Calculated properties

When CPbSiSn (Cm) is calculated with PET-OMat-S (machine-learned potential), the formation energy is 0.44 eV per atom.